| crystal | system | functional | remark | result |
|---|---|---|---|---|
| (111) surface of silicon with every outermost atom terminated by a single hydrogen atom | etch step (*Si)SiHF2 + H2O(g) → *SiH + SiHF2(OH)(g) (H2O breaking the last Si-Si back bond), cell area 1.15 nm² | transition-state theory on rev-vdW-DF2//r²SCAN+rVV10 | r2SCAN+rVV10 missed its lab check on barriers | log10 of the rate of crossing the barrier in s⁻¹ (from the gas at 1 Torr, per free site, 25 °C) -14.8; log10 of the rate of crossing the barrier in s⁻¹ (from the gas at 1 Torr, per free site, 250 °C) -7.5; log10 of the rate of crossing the barrier in s⁻¹ (from the gas at 1 Torr, per free site, 600 °C) -3.5; log10 of the rate constant of crossing the barrier in s⁻¹ (from the adsorbed state, 25 °C) -8.7; log10 of the rate constant of crossing the barrier in s⁻¹ (from the adsorbed state, 250 °C) -0.5 |
| α-AlF3(01-12) with an added AlF3 monomer | ligand transfer F* + SiCl2(CH3)2 → Cl* + SiFCl(CH3)2, which hands Cl to the added Al atom (originally bonded to 5 F), 1.92 nm² supercell | transition-state theory on HSE06-D3(BJ)//r²SCAN+rVV10 | r2SCAN+rVV10 missed its lab check on barriers; the barrier may be largely the molecule's release from another site | log10 of the rate of crossing the barrier in s⁻¹ (from the gas at 1 Torr, per free site, 150 °C) -9.2; log10 of the rate of crossing the barrier in s⁻¹ (from the gas at 1 Torr, per free site, 250 °C) -7.4; log10 of the rate of crossing the barrier in s⁻¹ (from the gas at 1 Torr, per free site, 350 °C) -6.1; log10 of the rate constant of crossing the barrier in s⁻¹ (from the adsorbed state, 150 °C) -6.8; log10 of the rate constant of crossing the barrier in s⁻¹ (from the adsorbed state, 250 °C) -3.1; log10 of the rate constant of crossing the barrier in s⁻¹ (from the adsorbed state, 350 °C) -0.5 |
| hydrogen-covered Si(001) with a (2×1) reconstruction | reaction GeCl2(g) + H* → GeHCl2* (insertion in a surface bond) at a surface Ge atom next to Ge, cell area 2.36 nm² | transition-state theory on rev-vdW-DF2//r²SCAN+rVV10 | not checked against measurements | log10 of the rate of crossing the barrier in s⁻¹ (from the gas at 1 Torr, per free site, 400 °C) -3.2; log10 of the rate of crossing the barrier in s⁻¹ (from the gas at 1 Torr, per free site, 600 °C) -2.1; log10 of the rate of crossing the barrier in s⁻¹ (from the gas at 1 Torr, per free site, 800 °C) -1.4; log10 of the rate of crossing the barrier in s⁻¹ (from the gas at 1 Torr, per free site, 1000 °C) -0.9; log10 of the rate constant of crossing the barrier in s⁻¹ (from the adsorbed state, 400 °C) 4.0; log10 of the rate constant of crossing the barrier in s⁻¹ (from the adsorbed state, 600 °C) 6.0 |
| F/α-cristobalite SiO2(101) at a coverage of 4.9 nm⁻² | etch step (*O)2SiF2 + CF4(g) → (*O)SiF3 + *OCF3 (CF4 breaking the Si-O back bond; once the site has reacted with 1 HF), cell area 1.63 nm² | transition-state theory on HSE06-D3(BJ)//r²SCAN+rVV10 with a CCSD(T) cluster correction | r2SCAN+rVV10 missed its lab check on barriers | log10 of the rate of crossing the barrier in s⁻¹ (from the gas at 1 Torr, per free site, 25 °C) -59.4; log10 of the rate of crossing the barrier in s⁻¹ (from the gas at 1 Torr, per free site, 250 °C) -33.2; log10 of the rate of crossing the barrier in s⁻¹ (from the gas at 1 Torr, per free site, 600 °C) -19.1; log10 of the rate constant of crossing the barrier in s⁻¹ (from the adsorbed state, 25 °C) -51.2; log10 of the rate constant of crossing the barrier in s⁻¹ (from the adsorbed state, 250 °C) -24.3 |
| AlN (10-10) surface, NH2:Al = 1:1 and H:N = 1:1 in the top layer, NH2 on Al and H on N | reaction N-AlMe(OiPr)* + H → N-Al(OiPr)* + CH4 (ligand's removal by a hydrogen atom; following N-H* + AlMe2(OiPr) → N-AlMe(OiPr)* + CH4; the grafted Al is bonded to one N and one NH2 of the surface), 0.93 nm² supercell | transition-state theory on RPBE//r²SCAN+rVV10 | not checked against measurements | log10 of the rate of crossing the barrier in s⁻¹ (from the gas at 1 Torr, per free site, 100 °C) -6.9; log10 of the rate of crossing the barrier in s⁻¹ (from the gas at 1 Torr, per free site, 200 °C) -4.4; log10 of the rate of crossing the barrier in s⁻¹ (from the gas at 1 Torr, per free site, 300 °C) -2.8; log10 of the rate of crossing the barrier in s⁻¹ (from the gas at 1 Torr, per free site, 400 °C) -1.6 |
| Ge(100)-(2×1), with one H on each dimer atom | etch step (*Ge)2(*GeH)GeF + H2O(g) → (*Ge)(*GeH)GeF(OH) + *GeH (H2O breaking the Ge-Ge back bond), 1.28 nm² cell | transition-state theory on rev-vdW-DF2//r²SCAN+rVV10 | r2SCAN+rVV10 missed its lab check on barriers | log10 of the rate of crossing the barrier in s⁻¹ (from the gas at 1 Torr, per free site, 25 °C) -16.1; log10 of the rate of crossing the barrier in s⁻¹ (from the gas at 1 Torr, per free site, 250 °C) -8.3; log10 of the rate of crossing the barrier in s⁻¹ (from the gas at 1 Torr, per free site, 600 °C) -3.9; log10 of the rate constant of crossing the barrier in s⁻¹ (from the adsorbed state, 25 °C) -13.3; log10 of the rate constant of crossing the barrier in s⁻¹ (from the adsorbed state, 250 °C) -2.9; log10 of the rate constant of crossing the barrier in s⁻¹ (from the adsorbed state, 600 °C) 2.6 |
| (001) SnF4 surface | ligand transfer F* + TiCl4 → Cl* + TiFCl3, which hands Cl to a top Sn atom (originally bonded to 6 F), 1.65 nm² supercell | transition-state theory on RPBE//r²SCAN+rVV10 | r2SCAN+rVV10 missed its lab check on barriers | log10 of the rate of crossing the barrier in s⁻¹ (from the gas at 1 Torr, per free site, 150 °C) -12.6; log10 of the rate of crossing the barrier in s⁻¹ (from the gas at 1 Torr, per free site, 250 °C) -10.2; log10 of the rate of crossing the barrier in s⁻¹ (from the gas at 1 Torr, per free site, 350 °C) -8.4 |
| otherwise bare GaN(10-10) | reaction In(CH3)3(g) + NH2* → NH(In(CH3)2)* + CH4(g) (exchange with a surface group; the two bonds swap partners) at a surface Ga atom, next to an H-covered N atom, in-plane cell area 1.32 nm² | transition-state theory on rev-vdW-DF2//r²SCAN+rVV10 | not checked against measurements; a lower path may exist; other bonds change too | log10 of the rate of crossing the barrier in s⁻¹ (from the gas at 1 Torr, per free site, 700 °C) -2.3; log10 of the rate of crossing the barrier in s⁻¹ (from the gas at 1 Torr, per free site, 900 °C) -2.0; log10 of the rate of crossing the barrier in s⁻¹ (from the gas at 1 Torr, per free site, 1100 °C) -1.8 |
| β-Si3N4(10-10) substrate with reactive-site densities of 4.5 NH2/nm² and 4.5 NH/nm² | reaction NH2* + HCOOH → O2CH* + NH3 (surface group's replacement), 1.32 nm² supercell | transition-state theory on HSE06-D3(BJ)//r²SCAN+rVV10 | not checked against measurements; a barrierless path may exist | log10 of the rate of crossing the barrier in s⁻¹ (from the gas at 1 Torr, per free site, 200 °C) -1.7; log10 of the rate of crossing the barrier in s⁻¹ (from the gas at 1 Torr, per free site, 300 °C) -1.3; log10 of the rate of crossing the barrier in s⁻¹ (from the gas at 1 Torr, per free site, 400 °C) -1.0; log10 of the rate constant of crossing the barrier in s⁻¹ (from the adsorbed state, 100 °C) -3.3; log10 of the rate constant of crossing the barrier in s⁻¹ (from the adsorbed state, 200 °C) 0.0; log10 of the rate constant of crossing the barrier in s⁻¹ (from the adsorbed state, 300 °C) 2.1 |
| 4H-SiC(000-1) with single-bilayer steps and hydrogen passivation everywhere but the reaction site | reaction SiCl4(g) → SiCl3* + Cl* (dissociative adsorption; SiCl3 goes to the C atom and Cl to the Si atom) at an atom of a step's edge and a top atom bonded to it (bare Si and bare C), 2.62 nm² supercell | transition-state theory on rev-vdW-DF2//r²SCAN+rVV10 | r2SCAN+rVV10 missed its lab check on barriers | log10 of the rate of crossing the barrier in s⁻¹ (from the gas at 1 Torr, per free site, 1100 °C) 2.3; log10 of the rate of crossing the barrier in s⁻¹ (from the gas at 1 Torr, per free site, 1350 °C) 2.3; log10 of the rate of crossing the barrier in s⁻¹ (from the gas at 1 Torr, per free site, 1600 °C) 2.3; log10 of the rate constant of crossing the barrier in s⁻¹ (from the adsorbed state, 1100 °C) 11.5 |
| Si(001)-(2×1) with H on the surrounding sites and one subsurface Ga atom right under the reaction site | reaction Si2H6(g) → SiH3* + SiH3* (dissociative adsorption) at the two atoms of one dimer (bare Si and bare Si), 2.36 nm² supercell | transition-state theory on RPBE//r²SCAN+rVV10 | r2SCAN+rVV10 missed its lab check on barriers | log10 of the rate of crossing the barrier in s⁻¹ (from the gas at 1 Torr, per free site, 400 °C) -3.5; log10 of the rate of crossing the barrier in s⁻¹ (from the gas at 1 Torr, per free site, 600 °C) -2.2; log10 of the rate of crossing the barrier in s⁻¹ (from the gas at 1 Torr, per free site, 800 °C) -1.3; log10 of the rate of crossing the barrier in s⁻¹ (from the gas at 1 Torr, per free site, 1000 °C) -0.6 |
| hydroxylated wurtzite ZnO(0001), with 5.6 bridging OH per nm² | reaction O-ZnEt* + H2O → O-Zn(OH)* + C2H6 (co-reactant's ligand exchange; following O-H* + ZnEt2 → O-ZnEt* + C2H6; the grafted Zn is bonded to one O and one OH of the surface), 1.08 nm² cell | transition-state theory on r²SCAN+rVV10 | this method missed its lab check on barriers; the barrier may be largely the molecule's release from another site; the polar slab has an unscreened field | log10 of the rate of crossing the barrier in s⁻¹ (from the gas at 1 Torr, per free site, 300 °C) 2.2; log10 of the rate of crossing the barrier in s⁻¹ (from the gas at 1 Torr, per free site, 400 °C) 1.9; log10 of the rate constant of crossing the barrier in s⁻¹ (from the adsorbed state, 100 °C) -0.5; log10 of the rate constant of crossing the barrier in s⁻¹ (from the adsorbed state, 200 °C) 2.2; log10 of the rate constant of crossing the barrier in s⁻¹ (from the adsorbed state, 300 °C) 4.0; log10 of the rate constant of crossing the barrier in s⁻¹ (from the adsorbed state, 400 °C) 5.3 |
| clean GaAs(110) | etch step HCl(g) → Cl (on 1 Ga) + H (on 1 As) (HCl splitting its H-Cl bond, starting over Ga and As), cell area 1.35 nm² | transition-state theory on rev-vdW-DF2//r²SCAN+rVV10 | not checked against measurements; a barrierless path may exist; a lower path may exist | log10 of the rate of crossing the barrier in s⁻¹ (from the gas at 1 Torr, per free site, 25 °C) 1.3; log10 of the rate of crossing the barrier in s⁻¹ (from the gas at 1 Torr, per free site, 250 °C) 1.9; log10 of the rate of crossing the barrier in s⁻¹ (from the gas at 1 Torr, per free site, 600 °C) 2.3; log10 of the rate constant of crossing the barrier in s⁻¹ (from the adsorbed state, 25 °C) 6.1; log10 of the rate constant of crossing the barrier in s⁻¹ (from the adsorbed state, 250 °C) 8.3; log10 of the rate constant of crossing the barrier in s⁻¹ (from the adsorbed state, 600 °C) 9.4 |
| OH-covered a-InGaZnO4 with 6.9 OH nm⁻² | reaction O-SnMe3* + H2O → O-SnMe2(OH)* + CH4 (co-reactant's ligand exchange; following O-H* + SnMe4 → O-SnMe3* + CH4; the grafted Sn is bonded to one O of the surface), 1.16 nm² supercell | transition-state theory on r²SCAN+rVV10 | this method missed its lab check on barriers; a lower path may exist; one patch of a glass that a learned potential made | log10 of the rate of crossing the barrier in s⁻¹ (from the gas at 1 Torr, per free site, 100 °C) -8.0; log10 of the rate of crossing the barrier in s⁻¹ (from the gas at 1 Torr, per free site, 200 °C) -5.9; log10 of the rate of crossing the barrier in s⁻¹ (from the gas at 1 Torr, per free site, 300 °C) -4.6; log10 of the rate of crossing the barrier in s⁻¹ (from the gas at 1 Torr, per free site, 400 °C) -3.6; log10 of the rate constant of crossing the barrier in s⁻¹ (from the adsorbed state, 100 °C) -8.0; log10 of the rate constant of crossing the barrier in s⁻¹ (from the adsorbed state, 200 °C) -3.7 |
| hydroxylated m-HfO2(-111) (2.3 terminal OH nm⁻², 2.3 bridging OH nm⁻²) | reaction O-Hf(NEtMe)3* + H2O → O-Hf(NEtMe)2(OH)* + HNEtMe (co-reactant's ligand exchange; following O-H* + Hf(NEtMe)4 → O-Hf(NEtMe)3* + HNEtMe; the grafted Hf is bonded to two O of the surface), 1.31 nm² supercell | transition-state theory on r²SCAN+rVV10 | this method missed its lab check on barriers; a higher saddle may lie on the way; the barrier may be largely the molecule's release from another site | log10 of the rate of crossing the barrier in s⁻¹ (from the gas at 1 Torr, per free site, 300 °C) 2.5; log10 of the rate of crossing the barrier in s⁻¹ (from the gas at 1 Torr, per free site, 400 °C) 2.4; log10 of the rate constant of crossing the barrier in s⁻¹ (from the adsorbed state, 100 °C) -2.7; log10 of the rate constant of crossing the barrier in s⁻¹ (from the adsorbed state, 200 °C) 0.6; log10 of the rate constant of crossing the barrier in s⁻¹ (from the adsorbed state, 300 °C) 2.7; log10 of the rate constant of crossing the barrier in s⁻¹ (from the adsorbed state, 400 °C) 4.2 |
| hydroxylated β-Ga2O3(010), with 5.8 terminal OH and 5.8 bridging OH per nm² | reaction O-H* + ZnCl2 → O-ZnCl* + HCl (first ligand exchange), 1.37 nm² cell | transition-state theory on RPBE//r²SCAN+rVV10 | r2SCAN+rVV10 missed its lab check on barriers; a higher saddle may lie on the way; a lower path may exist; the saddle covers only a later part of the step | log10 of the rate of crossing the barrier in s⁻¹ (from the gas at 1 Torr, per free site, 400 °C) -5.4 |
| hydroxylated monoclinic ZrO2(001) with 7.5 bridging OH/nm² | reaction O-Hf(NEtMe)3* + H2O → O-Hf(NEtMe)2(OH)* + HNEtMe (co-reactant's ligand exchange; following O-H* + Hf(NEtMe)4 → O-Hf(NEtMe)3* + HNEtMe; the grafted Hf is bonded to two O and one OH of the surface), 1.07 nm² supercell | transition-state theory on ωB97M-V//r²SCAN+rVV10 | r2SCAN+rVV10 missed its lab check on barriers; a higher saddle may lie on the way; the barrier may be largely the molecule's release from another site | log10 of the rate of crossing the barrier in s⁻¹ (from the gas at 1 Torr, per free site, 200 °C) 2.3; log10 of the rate of crossing the barrier in s⁻¹ (from the gas at 1 Torr, per free site, 300 °C) 2.2; log10 of the rate of crossing the barrier in s⁻¹ (from the gas at 1 Torr, per free site, 400 °C) 2.1; log10 of the rate constant of crossing the barrier in s⁻¹ (from the adsorbed state, 100 °C) 1.5; log10 of the rate constant of crossing the barrier in s⁻¹ (from the adsorbed state, 200 °C) 3.7; log10 of the rate constant of crossing the barrier in s⁻¹ (from the adsorbed state, 300 °C) 5.2 |